Calculated properties

Ta2MoS2Se4 (P3m1, no. 156) | HSE06+D3(BJ) | calculated bandgap energy 0.0 eV
PbB2O3F2 (P31m, no. 157) | M05 | calculated bandgap energy 7.8 eV
V5Si (Cmmm), -2% biaxial strain in the (001) plane | r2SCAN meta-GGA | calculated bandgap energy 0.0 eV
UCuP2 (P4/nmm, no. 129) | PBEsol+SOC | calculated bandgap energy 0.0 eV
Ba3In2P4 (C2/c, no. 15) | HSE06 hybrid DFT | calculated bandgap energy 1.8 eV
CsCN5O2 (Cc, no. 9), on the lattice of RbCN5O2 | HSE06 hybrid DFT | calculated bandgap energy 4.4 eV
cobalt monoboride (I41/amd, no. 141) | HISS | calculated bandgap energy 0.0 eV [experiment: CoB (Pnma): band gap = 0 eV (a metal, no gap)]
germanium(IV) bromide (C2/c, no. 15), at 8 GPa | QSGW | calculated bandgap energy 5.2 eV
SrAg2SiO3Se (P1, no. 1) | evGW@r²SCAN | calculated bandgap energy 2.6 eV
SnSiN2 (P-6m2) | r²SCAN+D3(BJ) | calculated bandgap energy 0.0 eV
Cu2CdSiTe4 (Ama2, no. 40) | r2SCAN meta-GGA | calculated bandgap energy 0.5 eV
BaHgZn2 (R3m, no. 160) | HSE06 hybrid DFT | calculated bandgap energy 0.0 eV
orthorhombic antimony(III) selenide (Pnma, no. 62), +1.5% shear strain between [001] and [010] | HSE06+D3 | calculated bandgap energy 1.4 eV [experiment: unstrained Sb2Se3 (Pnma): band gap = 1.2 eV (300 K)]
tungsten(VI) oxytetrabromide (I4, no. 79), -1.5% biaxial strain in the (001) plane | B3PW91 | calculated bandgap energy 2.1 eV
ScNbP2 (P4/mmm, no. 123) | PBEsol+DMFT | calculated bandgap energy 0.0 eV
H4CdO2F2 (C2/m), on the lattice of H4NiO2F2 | HSE06 hybrid DFT | calculated bandgap energy 5.8 eV